Simulation summary

- NbRhGe in F-43m: PBEsol on HSE06 bands + SOC 300 K electron mobility averaged over x, y and z 930.6 cm2/V·s, electron mobility parallel to the applied stress at 300 K 930.6 cm2/V·s, average electron mobility perpendicular to the stress at 300 K 930.6 cm2/V·s, μp at 300 K (isotropic average) 260.3 cm2/V·s, hole mobility parallel to the applied stress at 300 K 260.3 cm2/V·s, 300 K mobility of holes averaged over directions perpendicular to the stress 260.3 cm2/V·s
- LiHfPdAl in F-43m, #216: PBEsol on HSE06 bands + SOC 300 K electron mobility averaged over x, y and z 64.54 cm2/V·s, μp at 300 K (isotropic average) 141.8 cm2/V·s
- Al2BP3 in I-4m2, #119, +4.5% shear strain between [110] and [001]: PBEsol on HSE06 bands + SOC 300 K electron mobility averaged over x, y and z 479.3 cm2/V·s, μp at 300 K (isotropic average) 334.2 cm2/V·s
- B3 aluminum arsenide, +0.5% biaxial strain in the (111) plane: PBEsol on HSE06 bands + SOC 300 K electron mobility averaged over x, y and z 465.6 cm2/V·s, average electron mobility μe parallel to the strain plane at 300 K 476.5 cm2/V·s, electron mobility μe normal to the strain plane at 300 K 443.8 cm2/V·s, μp at 300 K (isotropic average) 238.8 cm2/V·s, hole mobility at 300 K averaged over directions in the strained plane 151.2 cm2/V·s, component of the hole mobility tensor normal to the strained plane at 300 K 413.9 cm2/V·s; vs experiment: unstrained AlAs (F-43m): electron mobility 280 cm²/(V s) (300 K, Hall mobility, highest experimental value), hole mobility 200 cm²/(V s) (291 K)